DFT results

According to r2SCAN, cubic Pd4B in No. 221 has a density of 10.32 g/cm³, a cohesive energy of 4.55 eV/atom and a states at Fermi level of 0.808 per eV per atom.
At the HSE06 level, monoclinic YTbLi2Te4 in No. 8 (remark: 4f levels left out) shows a theoretical least direct gap of 1.46 eV and a theoretical band gap with spin-orbit coupling of 1.00 eV.